Simulation summary

compound & case & method & remark & energy with respect to 0.75 rock-salt MgO + 0.25 wurtzite ZnO [meV per formula unit] \\
\hline
rocksalt-structured MgO/ZnO superlattice with (001) interfaces & 3 and 1 cation planes in turn, stress-free & r2SCAN+rVV10 & not checked against measurements & 35.9 \\